| Compound | Space group | Case | Method | Remark | Result |
|---|---|---|---|---|---|
| rhombohedral MgBe2Zn2S5 | R3m, no. 160 | - | PET-OMAD-S (machine-learned potential) | without LO-TO splitting | highest phonon wavenumber at q = 0 (without LO–TO splitting) 606 cm^-1 |
| Ga5P4Sb | I-4m2 | - | DFT-HSE06 | - | average volume per atom 21.9 A^3/atom |
| tetragonal HfTiZnIn | P4mm, no. 99 | -1.2% equibiaxial strain in (001) | DFT-HSE06 | - | lowest optical phonon frequency at Γ (imaginary shown as negative) 93.57 cm^-1 |
| rock salt SnAs | Fm-3m, no. 225 | - | DFT-PBEsol | - | density of states within about 0.4 eV of the Fermi energy 0.353 states/eV per atom; arithmetic mean of the Voigt and Reuss shear moduli 37.81 GPa; isotropic Young's modulus in the Voigt–Reuss–Hill (VRH) scheme 96.91 GPa; c11 166.6 GPa; c12 27.71 GPa; c44 24.54 GPa |